Se6Sn2Zr [P-31m, trigonal], sheet, 1 layer thick / HSE06+D3 / E_vac − E_VBM 6.73 eV
B2O6U, sheet / HISS / E_vac − E_VBM 10.11 eV
Ga2Se5 [C2/m, monoclinic], sheet, number of layers: 2 / rev-vdW-DF2 / E_vac − E_VBM 5.45 eV
HfS3Te3Zr2 [P1, triclinic], sheet, 1 layer thick / rVV10 / E_vac − E_VBM 5.17 eV
HfSTe [Pm, monoclinic], sheet, 1 layer thick / HSE06+D3(BJ) (remark: doubtful: the cells may differ in a second way, such as a distortion that only some of them made, so their differences needn't come from the stated change) / E_vac − E_VBM 5.26 eV
Se3V2(110) [P-1, triclinic], film thickness 8.0 Å / r²SCAN (remark: not the ground state; doubtful) / E_vac − E_VBM 5.03 eV
GeO2(001) [C2/m, monoclinic], film thickness 10.5 Å / PBEsol / E_vac − E_VBM 8.33 eV
HgZn3Te4 [Cm], (010) surface, 4.4 Å film / PBEsol / E_vac − E_VBM 5.28 eV
CGe3Sn2(11-20) [P3m1, trigonal], film thickness 7.9 Å / r²SCAN / E_vac − E_VBM 4.47 eV
ClH2O2Yb(010) [P21/m, monoclinic], film thickness 7.0 Å / HSE06 (remark: 4f levels left out) / E_vac − E_VBM 8.13 eV
Cd3Hg2S2Te3(11-20) [R3m, rhombohedral], film thickness 4.4 Å / PBEsol / E_vac − E_VBM 5.38 eV
MgS2(11-20) [R-3m, rhombohedral], film thickness 7.9 Å / LDA / E_vac − E_VBM 5.26 eV
Pb4S2SeTe(100) [C2/m, monoclinic], film thickness 21.1 Å / LDA / E_vac − E_VBM 5.22 eV
Al2Si2P3Br3 [P31m], sheet, 3 layers / LDA (remark: doubtful) / E_vac − E_VBM 6.36 eV
SrScIn [P4/nmm], (100) surface, 4.9 Å film / LDA / E_vac − E_VBM 1.85 eV
FGaS, sheet / HSE06 (remark: doubtful) / E_vac − E_VBM 7.83 eV
SnSr2(001) [Pnma, orthorhombic], film thickness 20.0 Å / PBEsol / E_vac − E_VBM 2.53 eV
As4Ca3Zn2(010) [C2/m, monoclinic], film thickness 4.1 Å / r²SCAN+SOC / E_vac − E_VBM 3.88 eV
cubic CaF6Zr(001) [Fm-3m, cubic], film thickness 8.5 Å / N12 / E_vac − E_VBM 9.82 eV
As2MgSn2(11-20) [R-3m, rhombohedral], film thickness 8.1 Å / HSE06 (remark: doubtful: this k-mesh is coarse for a metal) / E_vac − E_VBM 4.74 eV
Ca3N3V(001) [Cmcm, orthorhombic], film thickness 7.5 Å / HISS / E_vac − E_VBM 3.47 eV
InTaO4 [Cmmm], (100) surface, 16.9 Å film / HISS / E_vac − E_VBM 8.26 eV
Br2CaClK(100) [Cmcm, orthorhombic], film thickness 8.4 Å / HISS+SOC / E_vac − E_VBM 7.15 eV
Br6GeSbTl(11-20) [P312, trigonal], film thickness 3.6 Å / r²SCAN / E_vac − E_VBM 6.59 eV
InLa2O6Sc(010) [P21/c, monoclinic], film thickness 11.3 Å / MS1 / E_vac − E_VBM 5.48 eV
BiLaO2Se(010) [P21/m, monoclinic], film thickness 6.1 Å / mTASK / E_vac − E_VBM 4.24 eV
As2S6Sn3(10-11) [P-3, trigonal], film thickness 8.8 Å / PBEsol / E_vac − E_VBM 4.79 eV
wurtzite AlP [P63mc], (11-20) surface, 7.7 Å film / HSE06@PBE / E_vac − E_VBM 6.31 eV
NaS2Sb, (001) film, thickness ≈ 11 Å, Li substituted for the outermost Na / r²SCAN / E_vac − E_VBM 5.09 eV
InN3Sc2(010) [Pmmn, orthorhombic], film thickness 9.1 Å / PBEsol / E_vac − E_VBM 3.98 eV
Ba3C3IrN3(0001) [P63/m, hexagonal], film thickness 11.4 Å / N12-SX / E_vac − E_VBM 1.90 eV
MgS2Zn(001) [Pnma, orthorhombic], film thickness 13.7 Å / HSE06 / E_vac − E_VBM 6.37 eV